Calculated properties

YAl [Pm-3m]
functional: r²SCAN+rVV10
cell volume per atom: 23 Å3/atom